Simulation summary

transition-state theory on PBE0-D3(BJ) gives the gas-phase reaction AsH2(tBu) + NH3 → AsH2(NH2) + isobutane (remark: not checked against measurements; the barrier from the reactants' complex may be much higher) a log10 of the rate per molecule in s⁻¹ under 100 Pa of the co-reactant (200 °C) of -25.0, a log10 of the rate per molecule in s⁻¹ under 100 Pa of the co-reactant (300 °C) of -20.2 and a log10 of the rate per molecule in s⁻¹ under 100 Pa of the co-reactant (400 °C) of -16.8. transition-state theory on ωB97M-V//PBE0-D3(BJ) gives the gas-phase reaction SiMe4 + H2O → SiMe3(OH) + CH4 (remark: not checked against measurements; the barrier from the reactants' complex may be much higher) a log10 of the rate per molecule in s⁻¹ under 100 Pa of the co-reactant (200 °C) of -19.0, a log10 of the rate per molecule in s⁻¹ under 100 Pa of the co-reactant (300 °C) of -15.1 and a log10 of the rate per molecule in s⁻¹ under 100 Pa of the co-reactant (400 °C) of -12.4. transition-state theory on r2SCAN-D4//ωB97M-V gives the gas-phase reaction Se(OiPr)2 + NH3 → Se(NH2)(OiPr) + iPrOH (remark: not checked against measurements; the barrier from the reactants' complex may be much higher) a log10 of the rate per molecule in s⁻¹ under 100 Pa of the co-reactant (200 °C) of -11.1, a log10 of the rate per molecule in s⁻¹ under 100 Pa of the co-reactant (300 °C) of -8.8 and a log10 of the rate per molecule in s⁻¹ under 100 Pa of the co-reactant (400 °C) of -7.1. transition-state theory on CCSD(T)//PBE0-D3(BJ) gives the gas-phase reaction Ru(EtCp)(dmpd) + NH3 → Ru(dmpd)(NH2) + EtCpH (dmpd: 2,4-dimethylpentadienyl) (remark: not checked against measurements; the saddle lies below the separated products; the barrier from the reactants' complex may be much higher) a log10 of the rate per molecule in s⁻¹ under 100 Pa of the co-reactant (200 °C) of -19.3, a log10 of the rate per molecule in s⁻¹ under 100 Pa of the co-reactant (300 °C) of -15.6 and a log10 of the rate per molecule in s⁻¹ under 100 Pa of the co-reactant (400 °C) of -13.0. transition-state theory on PBE0-D3(BJ) predicts that the gas-phase reaction Mo(NtBu)2(NMe2)2 + H2 → Mo(NtBu)2H(NMe2) + HNMe2 (remark: not checked against measurements) has a log10 of the rate per molecule in s⁻¹ under 100 Pa of the co-reactant (200 °C) of -8.8, a log10 of the rate per molecule in s⁻¹ under 100 Pa of the co-reactant (300 °C) of -6.7 and a log10 of the rate per molecule in s⁻¹ under 100 Pa of the co-reactant (400 °C) of -5.1. transition-state theory on ωB97M-V//PBE0-D3(BJ) gives the gas-phase reaction As(NMe2)3 + HF → AsF(NMe2)2 + HNMe2 (remark: not checked against measurements; the reactants first form a complex; the barrier from the reactants' complex may be much higher) a log10 of the rate per molecule in s⁻¹ under 100 Pa of the co-reactant (200 °C) of 2.4, a log10 of the rate per molecule in s⁻¹ under 100 Pa of the co-reactant (300 °C) of 2.4 and a log10 of the rate per molecule in s⁻¹ under 100 Pa of the co-reactant (400 °C) of 2.5. transition-state theory on PBE0-D3(BJ) gives the gas-phase reaction NiCp2 + NH3 → NiCp(NH2) + CpH (remark: not checked against measurements; the barrier from the reactants' complex may be much higher) a log10 of the rate per molecule in s⁻¹ under 100 Pa of the co-reactant (200 °C) of -10.5, a log10 of the rate per molecule in s⁻¹ under 100 Pa of the co-reactant (300 °C) of -8.0 and a log10 of the rate per molecule in s⁻¹ under 100 Pa of the co-reactant (400 °C) of -6.3. transition-state theory on r2SCAN-D4//PBE0-D3(BJ) gives the gas-phase reaction ZrEt4 + NH3 → ZrEt3(NH2) + C2H6 (remark: not checked against measurements; the barrier from the reactants' complex may be much higher) a log10 of the rate per molecule in s⁻¹ under 100 Pa of the co-reactant (200 °C) of -0.1, a log10 of the rate per molecule in s⁻¹ under 100 Pa of the co-reactant (300 °C) of 0.2 and a log10 of the rate per molecule in s⁻¹ under 100 Pa of the co-reactant (400 °C) of 0.4. transition-state theory on PBE0-D3(BJ) gives the gas-phase reaction Sn(NEt2)4 + NH3 → Sn(NH2)(NEt2)3 + HNEt2 (remark: not checked against measurements; the barrier from the reactants' complex may be much higher) a log10 of the rate per molecule in s⁻¹ under 100 Pa of the co-reactant (200 °C) of -2.0, a log10 of the rate per molecule in s⁻¹ under 100 Pa of the co-reactant (300 °C) of -1.3 and a log10 of the rate per molecule in s⁻¹ under 100 Pa of the co-reactant (400 °C) of -0.8. transition-state theory on ωB97M(2)//PBE0-D3(BJ) predicts that the gas-phase reaction InMe2(dmp) + H2O → InMe(OH)(dmp) + CH4 (dmp: 3-dimethylaminopropyl) (remark: not checked against measurements; the barrier from the reactants' complex may be much higher) has a log10 of the rate per molecule in s⁻¹ under 100 Pa of the co-reactant (200 °C) of -5.5, a log10 of the rate per molecule in s⁻¹ under 100 Pa of the co-reactant (300 °C) of -4.1 and a log10 of the rate per molecule in s⁻¹ under 100 Pa of the co-reactant (400 °C) of -3.2. transition-state theory on r2SCAN-D4//PBE0-D3(BJ) gives the gas-phase reaction TeI2 + H2O → TeI(OH) + HI (remark: not checked against measurements; the barrier from the reactants' complex may be much higher) a log10 of the rate per molecule in s⁻¹ under 100 Pa of the co-reactant (200 °C) of -11.2, a log10 of the rate per molecule in s⁻¹ under 100 Pa of the co-reactant (300 °C) of -8.8 and a log10 of the rate per molecule in s⁻¹ under 100 Pa of the co-reactant (400 °C) of -7.1. transition-state theory on ωB97M(2)//PBE0-D3(BJ) gives the gas-phase reaction TiCp(OMe)3 + HF → TiCpF(OMe)2 + MeOH (remark: not checked against measurements; the reactants first form a complex; the barrier from the reactants' complex may be much higher) a log10 of the rate per molecule in s⁻¹ under 100 Pa of the co-reactant (200 °C) of 3.2, a log10 of the rate per molecule in s⁻¹ under 100 Pa of the co-reactant (300 °C) of 2.9 and a log10 of the rate per molecule in s⁻¹ under 100 Pa of the co-reactant (400 °C) of 2.8. transition-state theory on CCSD(T)//PBE0-D3(BJ) gives the gas-phase reaction VCp2 + H2O → VCp(OH) + CpH (remark: not checked against measurements; the saddle lies below the separated products; the barrier from the reactants' complex may be much higher) a log10 of the rate per molecule in s⁻¹ under 100 Pa of the co-reactant (200 °C) of -9.3, a log10 of the rate per molecule in s⁻¹ under 100 Pa of the co-reactant (300 °C) of -7.0 and a log10 of the rate per molecule in s⁻¹ under 100 Pa of the co-reactant (400 °C) of -5.4. transition-state theory on CCSD(T)//PBE0-D3(BJ) gives the gas-phase reaction In(OMe)3 + H2S → In(OMe)2(SH) + MeOH (remark: not checked against measurements; the reactants first form a complex; the barrier from the reactants' complex may be much higher) a log10 of the rate per molecule in s⁻¹ under 100 Pa of the co-reactant (200 °C) of 6.8, a log10 of the rate per molecule in s⁻¹ under 100 Pa of the co-reactant (300 °C) of 6.0 and a log10 of the rate per molecule in s⁻¹ under 100 Pa of the co-reactant (400 °C) of 5.5. transition-state theory on PBE0-D3(BJ) gives the gas-phase reaction TiCp2Cl2 + H2 → TiCpHCl2 + CpH (remark: not checked against measurements) a log10 of the rate per molecule in s⁻¹ under 100 Pa of the co-reactant (200 °C) of -14.2, a log10 of the rate per molecule in s⁻¹ under 100 Pa of the co-reactant (300 °C) of -11.0 and a log10 of the rate per molecule in s⁻¹ under 100 Pa of the co-reactant (400 °C) of -8.7. transition-state theory on PBE0-D3(BJ) predicts that the gas-phase reaction SiH3(NSi2H6) + H2O → SiH2(NSi2H6)(OH) + H2 (NSi2H6: disilylamido) (remark: not checked against measurements; the barrier from the reactants' complex may be much higher) has a log10 of the rate per molecule in s⁻¹ under 100 Pa of the co-reactant (200 °C) of -11.1, a log10 of the rate per molecule in s⁻¹ under 100 Pa of the co-reactant (300 °C) of -8.7 and a log10 of the rate per molecule in s⁻¹ under 100 Pa of the co-reactant (400 °C) of -7.1. transition-state theory on r2SCAN-D4//PBE0-D3(BJ) predicts that the gas-phase reaction Si(OtBu)4 + NH3 → Si(NH2)(OtBu)3 + tBuOH (remark: not checked against measurements; the barrier from the reactants' complex may be much higher) has a log10 of the rate per molecule in s⁻¹ under 100 Pa of the co-reactant (200 °C) of -15.3, a log10 of the rate per molecule in s⁻¹ under 100 Pa of the co-reactant (300 °C) of -12.2 and a log10 of the rate per molecule in s⁻¹ under 100 Pa of the co-reactant (400 °C) of -9.9. transition-state theory on ωB97M(2)//PBE0-D3(BJ) predicts that the gas-phase reaction PtCp2 + H2O → PtCp(OH) + CpH (remark: not checked against measurements; the saddle lies below the separated products; the barrier from the reactants' complex may be much higher) has a log10 of the rate per molecule in s⁻¹ under 100 Pa of the co-reactant (200 °C) of -5.3, a log10 of the rate per molecule in s⁻¹ under 100 Pa of the co-reactant (300 °C) of -3.5 and a log10 of the rate per molecule in s⁻¹ under 100 Pa of the co-reactant (400 °C) of -2.6. transition-state theory on ωB97M(2)//PBE0-D3(BJ) predicts that the gas-phase reaction BiPh3 + H2O → BiPh2(OH) + C6H6 (remark: not checked against measurements; the barrier from the reactants' complex may be much higher) has a log10 of the rate per molecule in s⁻¹ under 100 Pa of the co-reactant (200 °C) of -13.3, a log10 of the rate per molecule in s⁻¹ under 100 Pa of the co-reactant (300 °C) of -10.6 and a log10 of the rate per molecule in s⁻¹ under 100 Pa of the co-reactant (400 °C) of -8.6. transition-state theory on r2SCAN-D4//PBE0-D3(BJ) gives the gas-phase reaction SiMe3(NMe2) + HF → SiMe3F + HNMe2 (remark: not checked against measurements; the barrier from the reactants' complex may be much higher) a log10 of the rate per molecule in s⁻¹ under 100 Pa of the co-reactant (200 °C) of 1.7, a log10 of the rate per molecule in s⁻¹ under 100 Pa of the co-reactant (300 °C) of 1.8 and a log10 of the rate per molecule in s⁻¹ under 100 Pa of the co-reactant (400 °C) of 1.8. transition-state theory on ωB97M(2)//PBE0-D3(BJ) predicts that the gas-phase reaction Ga(NEtMe)3 + H2O → Ga(NEtMe)2(OH) + HNEtMe (remark: not checked against measurements; the reactants first form a complex; the barrier from the reactants' complex may be much higher) has a log10 of the rate per molecule in s⁻¹ under 100 Pa of the co-reactant (200 °C) of 4.1, a log10 of the rate per molecule in s⁻¹ under 100 Pa of the co-reactant (300 °C) of 3.7 and a log10 of the rate per molecule in s⁻¹ under 100 Pa of the co-reactant (400 °C) of 3.4. transition-state theory on CCSD(T)//PBE0-D3(BJ) predicts that the gas-phase reaction Sn(iPr)(NMe2)3 + HF → Sn(iPr)F(NMe2)2 + HNMe2 (remark: not checked against measurements; the reactants first form a complex; the barrier from the reactants' complex may be much higher) has a log10 of the rate per molecule in s⁻¹ under 100 Pa of the co-reactant (400 °C) of 6.5. transition-state theory on ωB97M(2)//PBE0-D3(BJ) gives the gas-phase reaction InF3 + H2S → InF2(SH) + HF (remark: not checked against measurements; the saddle lies below the separated products; the reactants first form a complex; the barrier from the reactants' complex may be much higher) a log10 of the rate per molecule in s⁻¹ under 100 Pa of the co-reactant (400 °C) of 6.7. transition-state theory on r2SCAN-D4//PBE0-D3(BJ) gives the gas-phase reaction Nb(NtBu)(NEt2)3 + H2O → Nb(NtBu)(NEt2)2(OH) + HNEt2 (remark: not checked against measurements; the reactants first form a complex; the barrier from the reactants' complex may be much higher) a log10 of the rate per molecule in s⁻¹ under 100 Pa of the co-reactant (200 °C) of 2.7, a log10 of the rate per molecule in s⁻¹ under 100 Pa of the co-reactant (300 °C) of 2.5 and a log10 of the rate per molecule in s⁻¹ under 100 Pa of the co-reactant (400 °C) of 2.3. transition-state theory on PBE0-D3(BJ) gives the gas-phase reaction BiCl3 + H2O → BiCl2(OH) + HCl (remark: not checked against measurements; the saddle lies below the separated products; the barrier from the reactants' complex may be much higher) a log10 of the rate per molecule in s⁻¹ under 100 Pa of the co-reactant (200 °C) of -0.9, a log10 of the rate per molecule in s⁻¹ under 100 Pa of the co-reactant (300 °C) of -0.2 and a log10 of the rate per molecule in s⁻¹ under 100 Pa of the co-reactant (400 °C) of 0.2. transition-state theory on ωB97M(2)//PBE0-D3(BJ) predicts that the gas-phase reaction Hf(OEt)4 + NH3 → Hf(NH2)(OEt)3 + EtOH (remark: not checked against measurements; the saddle lies below the separated products; the barrier from the reactants' complex may be much higher) has a log10 of the rate per molecule in s⁻¹ under 100 Pa of the co-reactant (200 °C) of -3.8, a log10 of the rate per molecule in s⁻¹ under 100 Pa of the co-reactant (300 °C) of -2.9 and a log10 of the rate per molecule in s⁻¹ under 100 Pa of the co-reactant (400 °C) of -2.3. transition-state theory on PBE0-D3(BJ) gives the gas-phase reaction Ga(acac)3 + HF → GaF(acac)2 + Hacac (acac: acetylacetonato) (remark: not checked against measurements; the barrier from the reactants' complex may be much higher) a log10 of the rate per molecule in s⁻¹ under 100 Pa of the co-reactant (200 °C) of -3.9, a log10 of the rate per molecule in s⁻¹ under 100 Pa of the co-reactant (300 °C) of -2.8 and a log10 of the rate per molecule in s⁻¹ under 100 Pa of the co-reactant (400 °C) of -2.0. transition-state theory on ωB97M-V//PBE0-D3(BJ) gives the gas-phase reaction La(iPr-fmd)3 + H2O → La(OH)(iPr-fmd)2 + HiPr-fmd (iPr-fmd: N,N'-diisopropylformamidinato) (remark: not checked against measurements; the saddle lies below the separated products; the reactants first form a complex; the barrier from the reactants' complex may be much higher) a log10 of the rate per molecule in s⁻¹ under 100 Pa of the co-reactant (400 °C) of 6.4. transition-state theory on ωB97M-V//PBE0-D3(BJ) gives the gas-phase reaction LaCp3 + H2O → LaCp2(OH) + CpH (remark: not checked against measurements; the saddle lies below the separated products; the barrier from the reactants' complex may be much higher) a log10 of the rate per molecule in s⁻¹ under 100 Pa of the co-reactant (200 °C) of -0.8, a log10 of the rate per molecule in s⁻¹ under 100 Pa of the co-reactant (300 °C) of -0.1 and a log10 of the rate per molecule in s⁻¹ under 100 Pa of the co-reactant (400 °C) of 0.4. transition-state theory on CCSD(T)//PBE0-D3(BJ) gives the gas-phase reaction ZrMe4 + NH3 → ZrMe3(NH2) + CH4 (remark: not checked against measurements; the barrier from the reactants' complex may be much higher) a log10 of the rate per molecule in s⁻¹ under 100 Pa of the co-reactant (200 °C) of -0.5, a log10 of the rate per molecule in s⁻¹ under 100 Pa of the co-reactant (300 °C) of 0.2 and a log10 of the rate per molecule in s⁻¹ under 100 Pa of the co-reactant (400 °C) of 0.7. transition-state theory on ωB97M(2)//PBE0-D3(BJ) gives the gas-phase reaction RuCp2 + HF → RuCpF + CpH (remark: not checked against measurements; the saddle lies below the separated products; the barrier from the reactants' complex may be much higher) a log10 of the rate per molecule in s⁻¹ under 100 Pa of the co-reactant (200 °C) of -20.7, a log10 of the rate per molecule in s⁻¹ under 100 Pa of the co-reactant (300 °C) of -15.3 and a log10 of the rate per molecule in s⁻¹ under 100 Pa of the co-reactant (400 °C) of -11.6. transition-state theory on ωB97M(2)//PBE0-D3(BJ) predicts that the gas-phase reaction Co(MeCp)(cod) + H2 → CoH(cod) + MeCpH (cod: 1,5-cyclooctadiene) (remark: not checked against measurements; the saddle lies below the separated products; far from the other functionals; a ground state's spin is unsure; the products need a change of spin; oxidative addition wasn't searched) has a log10 of the rate per molecule in s⁻¹ under 100 Pa of the co-reactant (200 °C) of -32.3, a log10 of the rate per molecule in s⁻¹ under 100 Pa of the co-reactant (300 °C) of -24.5 and a log10 of the rate per molecule in s⁻¹ under 100 Pa of the co-reactant (400 °C) of -20.0.